1. the reaction cyclo[CH(O)CH2CH2CHCHCH]* + O* → cyclo[CH(O)CH2CHCHCHCH]* + OH* on Mo(110): optB88-vdW//rev-vdW-DF2 (remark: not checked against measurements) reaction energy for separately adsorbed reactants and products 0.56 eV
2. reaction between adsorbed H2O and one oxygen adatom forming 2 surface-bound OH species on the (10-11) face of ruthenium: rev-vdW-DF2 (remark: not checked against measurements) reaction energy for separately adsorbed reactants and products -0.23 eV
3. densified form of amorphous SiO2, reaction Si-O + H2O → Si-OH + H-O of one molecule with one Si-O bond, one site chosen for a low-lying TS, d(Si–O) = 1.62 Å, ∠Si–O–Si = 138°, 4 O on the attacked Si, 2 Si on the leaving O: r²SCAN+rVV10 (remark: this method missed its lab check on reaction energies; the glass is a bond-switching model) ΔE_rxn (vs. free molecule + empty glass, negative = favourable) -0.78 eV